Simulation summary

Q: What does PET-OMat-S (machine-learned potential) give for the Zn(Si) defect in FeAl3Si2 (Pbcn) (1 out of 8)?
A: The substitutional energy is 0.47 eV.

Task: estimate the WC result for the Ta(Y) defect in YAuO (P4/nmm) (1 out of 8) (remark: doubtful: it includes the strain energy of another functional's geometry).
Answer: substitutional energy 2.89 eV

Task: estimate the r2SCAN+rVV10 result for the Nb(V) defect (site 2 of 2) in V3Mo8 (C2/m) (1 out of 9).
Answer: substitutional energy 0.19 eV

Q: What does HSE06 give for Cd substituting for Al in WAl12 (Im-3) (1 in 24)?
A: The substitutional energy is 0.90 eV.

Q: What does LDA give for Ge substituting for O (next to 2 Mg and 2 Mo) in Mg2Mo3O8 (P63mc) (1 in 16) (remark: doubtful: it includes the strain energy of another functional's geometry)?
A: The substitutional energy is 6.36 eV.

Task: estimate the HSE06 result for Zn substituting for As (9-fold site) in CaRh6As4 (P-6m2) (1 in 12).
Answer: substitutional energy 1.05 eV

Q: What does r2SCAN give for As substituting for Sb in Ca2ScSbO6 (P21/c) (1 in 4)?
A: The substitutional energy is 1.08 eV.

Task: estimate the r2SCAN result for Fe substituting for In in AgInTe2 (I-42d) (1 in 10).
Answer: substitutional energy 1.35 eV

Task: estimate the LDA result for the P(S) defect in titanium(III) sulfide (R-3) (1 out of 18) (remark: doubtful: it includes the strain energy of another functional's geometry).
Answer: substitutional energy 1.66 eV

Q: What does PBEsol give for Ge substituting for C (site 2 of 3) in NbSi4C5 (I-4m2) (1 in 25)?
A: The substitutional energy is 3.40 eV.

Task: estimate the PBEsol result for Pt substituting for Cu in Pd3CuGa2 (P4/mmm) (1 in 4).
Answer: substitutional energy 0.18 eV

Q: What does HSE06 give for Ag substituting for Lu in scheelite-type LuVO4 (I41/a) (1 in 8)?
A: The substitutional energy is 12.47 eV.

Task: estimate the r2SCAN result for the S(Te) defect in PbCdSeTe (R3m) (1 out of 7).
Answer: substitutional energy -0.22 eV

Task: estimate the r2SCAN+rVV10 result for rubidium incorporated on the potassium sublattice in KBS2 (R-3c, #167) (1-in-6 replacement) (remark: doubtful: it includes the strain energy of another functional's geometry).
Answer: substitutional energy 0.01 eV

Q: What does PBEsol give for the W(Ti) defect in TiFe3C (Pm-3m) (1 out of 8)?
A: The substitutional energy is 1.40 eV.

Q: What does vdW-DF2 give for the Bi(Te) defect (site 4 of 4) in ordered Cd0.375Zn0.625S0.5Te0.5 (P3m1) (1 out of 12) (remark: doubtful: it includes the strain energy of another functional's geometry)?
A: The substitutional energy is 1.49 eV.